Computed values

[r2SCAN+rVV10] As2Te4Zr5 (#166): calculated density = 6.91 g/cc, energy above the lowest-energy combination of other phases = 12 meV/atom, cohesive energy per atom = 5.35 eV/atom, DOS(E_F) = 0.28 per eV per atom
[DFT (r2SCAN)] Sm2PdO4 (Cmce): calculated density = 8.01 g/cc, energy above the lowest-energy combination of other phases = 17 meV/atom